optB86b-vdW run on InGa₂AsNSb (space group P1) (remark: doubtful: it includes the strain energy of another functional's geometry) finished: energy of mixing from InGa2As2Sb and InGa2N2Sb in the Cm structure = 8.509 meV/atom